At the r2SCAN+D3(BJ) level, PtAsO2F6 [Cmmm, orthorhombic] shows a calculated density of 5.338 g/cc, a lattice parameter a of 5.855 angstrom, a unit-cell parameter b of 7.717 angstrom and a unit cell dimension c of 5.727 angstrom. According to r2SCAN, SrAg2SiS3Se [P1, triclinic] has a calculated density of 4.615 g/cc, a mean nearest-neighbour (NN) spacing of 2.370 angstrom, a lattice parameter a of 6.167 angstrom, a unit-cell parameter b of 6.189 angstrom, a unit cell dimension c of 6.190 angstrom and a mean bond length between the Sr site and its 8 nearest neighbours of 3.245 angstrom. At the r2SCAN level, CdIn2S4 [I-42m] shows a calculated density of 4.295 g/cc, a mean nearest-neighbour (NN) spacing of 2.492 angstrom, a lattice parameter a of 5.587 angstrom, a unit cell dimension c of 11.65 angstrom and a mean bond length between the S site and its 3 nearest neighbours of 2.504 angstrom. Experimentally, CdIn2S4 (cadmoindite, Fd-3m) has a density of 4.85 g/cm³. According to r2SCAN, Ga3AlAs2Bi2 [Pmm2] has a calculated density of 6.139 g/cc, a mean nearest-neighbour (NN) spacing of 2.562 angstrom, a lattice parameter a of 4.246 angstrom, a unit-cell parameter b of 4.249 angstrom, a unit cell dimension c of 12.05 angstrom and a mean bond length between the Bi site and its 4 nearest neighbours of 2.693 angstrom.